Simulation summary

Compound; Case; Functional; Remark; Result
one Cl atom on free-standing monolayer 1H-WSe2 with two Se vacancies, one in each face and as close as they can be; where it lands; r2SCAN+rVV10; -; "distance from the sheet's mid-plane 1.72 Å; Bader charge of Cl -0.57 e; magnetic moment in the PAW sphere of Cl 0.00 μB; shortest distance from the guest Cl to the sheet's W 2.44 Å; largest displacement of an atom of the sheet 0.25 Å; net spin moment 1 μB"
one Se atom on free-standing graphene with a divacancy rebuilt as three pentagons and three heptagons; at the transition state for permeation; r2SCAN+rVV10; bonds of the sheet break open; "distance from the sheet's mid-plane 0.03 Å; Bader charge of Se 0.94 e; magnetic moment in the PAW sphere of Se 0.00 μB; shortest distance from the guest Se to the sheet's C 1.87 Å; largest displacement of an atom of the sheet 1.06 Å; net spin moment 0.00 μB"
one C atom on free-standing graphene with one N_4V_2 centre (a divacancy whose 4 rim atoms are N); at the landing position; r2SCAN+rVV10; -; "distance from the sheet's mid-plane 0.42 Å; Bader charge of C 0.92 e; magnetic moment in the PAW sphere of C 0.00 μB; shortest distance from the guest C to the sheet's N 1.40 Å; largest displacement of an atom of the sheet 0.34 Å; net spin moment 0.00 μB"
one Sr atom on free-standing monolayer 1H-MoSe2 with a vacancy of one Mo and all its six Se neighbours; at the transition state for passing through; r2SCAN+rVV10; -; "distance from the sheet's mid-plane 0.00 Å; Bader charge of Sr 1.41 e; Hirshfeld moment of Sr 0.00 μB; net spin moment 0.0 μB; shortest Sr-Mo distance 3.31 Å; deformation energy of the sheet 0.79 eV"
one S atom on free-standing monolayer h-BN with a six-atom hole (one ring) whose 6 rim atoms each carry one H; at the transition state for passing through; r2SCAN+rVV10; bonds of the sheet break open; "distance from the sheet's mid-plane 0.31 Å; Bader charge of S -0.34 e; magnetic moment in the PAW sphere of S 0.00 μB; shortest distance from the guest S to the sheet's N 1.77 Å; shortest distance from the guest S to the sheet's B 1.82 Å; largest displacement of an atom of the sheet 3.33 Å"
one V atom on suspended single-layer 1H-WSe2 with a vacancy cluster of one W plus its six nearest-neighbour Se atoms; at the saddle point for penetration through the sheet; r2SCAN+rVV10; -; "distance from the sheet's mid-plane 0.05 Å; Bader charge of V 0.97 e; Hirshfeld moment of V 1.83 μB; net spin moment 1 μB; shortest V-W distance 2.58 Å; shortest V-Se distance 2.64 Å"